First-principles data

With DFT (r2SCAN), we obtain for O_i in monoclinic hafnium oxide [P21/c] (spin-polarized, total moment 0 μB at charge state +2 and 1 μB at charge state +1) (remark: one charge would lose its carrier to a band; such values missed their lab check) a ħΩ (charge +2, +2/+1 configuration coordinate) of 38 meV, a relaxation energy in charge state +1, from the equilibrium geometry of charge state +2 of 3.36 eV, a mean number of phonons emitted (Huang–Rhys factor) on relaxing in charge state +1 from the charge +2 geometry of 120, a ħΩ (charge +1, +2/+1 configuration coordinate) of 27 meV and a 0 K emission peak width (FWHM) for capture of a CBM electron by the +2 charge state of 0.84 eV.